{"compound": "CsK2Co3Se6", "space_group": "C2/m, no. 12", "method": "hybrid DFT (HSE06)", "frequency of the highest optical mode at Γ in the computed cell [cm-1]": 293.9, "ΔH_mix relative to KCoSe2 (R-3m) and CsCoSe2 (R-3m) [meV per atom]": 10.21}
{"compound": "TiZr2S2Se4", "space_group": "C2/m, no. 12", "method": "r2SCAN+D3(BJ)", "frequency of the highest optical mode at Γ in the computed cell [cm-1]": 316.8}